First-principles data

BeCuIrLi (110) (F-43m), slab thickness = 7.8 Å / GGA-PBEsol / electronic DOS in a window of about ±0.2 eV centered on the Fermi energy: 0.294 states/eV per atom
CHf2N4Zr3 (Cm), neutral vacant N site (site 2 of 4), 30-atom supercell, referenced to the pure elements / r²SCAN / defect formation enthalpy ΔH_f: 3.69 eV
LaMgSi (110) (I41md), slab thickness = 7.7 Å / DFT-LDA / workfunction: 3.58 eV
L10 MnGa (P4/mmm), (110) surface, 13.4 Å film / GGA-PBE / net spin moment: 1.37 Bohr magnetons per atom
MoSi6W2 (C2/m), neutral vacant Si site (next to 5 Si and 5 W), supercell of 27 atoms / GGA-PBEsol / electronic DOS in a window of about ±0.4 eV centered on the Fermi energy: 0.350 states/eV per atom
Cu2Ni2Ru (001) (C2/m), slab thickness = 12.2 Å / GGA-PBEsol / mean NN distance: 2.462 angstrom / distance between the top and bottom atomic planes of the slab: 11.23 angstrom / shortest interatomic contact: 2.426 angstrom
Cd2Cl6Mg (P-31m), isolated sheet, 2L / GLLB-SC (remark: doubtful) / harmonic mean of the directional hole effective masses: 1.482 m_e
Ga3PSb2 (P3m1), neutral Sb vacancy (site 3 of 4), 36-atom cell / GGA-PBE / mean radial displacement of the defect's first coordination shell (positive outward): -0.800 angstrom / maximum host-atom displacement: 2.966 angstrom
Al6As2PSb3 (Cm) / PBE+D3(BJ) / calculated E_g: 0.46 eV
S4Se2TeZn7 (R3m), neutral vacant S site (site 3 of 4), supercell of 42 atoms / r²SCAN / mean radial displacement of the defect's first coordination shell (positive outward): -0.204 angstrom / maximum host-atom displacement: 0.696 angstrom
calcium dichloride (Fm-3m), neutral vacant Ca site, chlorine-rich, 24 atoms/cell / r²SCAN / defect formation enthalpy ΔH_f: 2.21 eV
molybdenum diboride (P63/mmc) / r²SCAN / electronic DOS in a window of about ±0.4 eV centered on the Fermi energy: 0.271 states/eV per atom
Co2NiRuSi8 (P4/mmm), Au replacing Co, substituted fraction x = 1/4 / GGA-PBEsol / substitution energy: 1.79 eV
Ga4N3P (P3m1), Cd replacing Ga (site 2 of 4), substituted fraction x = 1/16 / GGA-PBEsol / electronic DOS in a window of about ±0.4 eV centered on the Fermi energy: 0.056 states/eV per atom
2H-gallium(III) phosphide, neutral vacant P site, supercell of 36 atoms / GGA-PBE (remark: doubtful) / total magnetic moment per cell: 0.320 Bohr magnetons / maximum local spin moment: 0.019 Bohr magnetons
lithium orthothiophosphate (100) (I-42m), slab thickness = 8.4 Å / HSE06@PBE / calculated direct gap E_g,dir: 3.046 eV
Ge2Hf3 (P4/mbm), neutral vacant Ge site, supercell of 30 atoms / r²SCAN / electronic DOS in a window of about ±0.4 eV centered on the Fermi energy: 0.638 states/eV per atom
Be2CCaS (P3m1) / HSE06@PBE / calculated direct gap E_g,dir: 3.172 eV
C2K2Pt (P-3m1), Co replacing Pt, substituted fraction x = 1/6 / GGA-PBEsol / total magnetic moment per cell: 0.998 Bohr magnetons / maximum local spin moment: 1.051 Bohr magnetons
As2CsTe7V (100) (C2), slab thickness = 5.3 Å / AM05 (remark: doubtful: it includes the strain energy of another functional's geometry) / surface energy: 0.17 J/m²
zincblende Si0.5Ge0.5 / PET-OMat-S (machine-learned potential) / G_H: 53.15 GPa / modulus of elasticity (Hill average): 128.1 GPa / elastic stiffness constant C11: 124.9 GPa / elastic stiffness constant C12: 46.11 GPa / elastic stiffness constant C44: 64.96 GPa / ν_VRH: 0.205
Al2InN3 (P3m1), neutral vacant N site (site 2 of 6), supercell of 36 atoms / r²SCAN / mean radial displacement of the defect's first coordination shell (positive outward): 0.076 angstrom / maximum host-atom displacement: 0.118 angstrom
Ta2VW3 (010) (Cmmm), slab thickness = 4.5 Å / GGA-PBEsol / electronic DOS in a window of about ±0.2 eV centered on the Fermi energy: 1.313 states/eV per atom
β-Ge3N4 (P63/m), (0001) surface, 7.8 Å film / revTPSS / conduction band minimum below the vacuum level: 5.23 eV